Simulation summary

Crystal, Space group, Method, Result, expt.
dicalcium stannide, "Pnma, no. 62", HSE, calculated smallest direct gap 0.44 eV; calculated density 3.41 g/cm³; ΔE vs. competing phases -58 meV/atom, "band gap = 0.9 eV (298 K, from conductivity slope or optical absorption edge, not stated which), density = 3.47 g/cm³ (single crystal, 273 K)"
thallium tetrafluoroaluminate, "C2/c, no. 15", HSE, calculated smallest direct gap 5.60 eV, -
CdP4O11, P-1, HSE, calculated smallest direct gap 6.49 eV, -
zinc beryllium oxide (Zn3BeO4), "I-42m, no. 121", HSE, calculated smallest direct gap 3.38 eV, -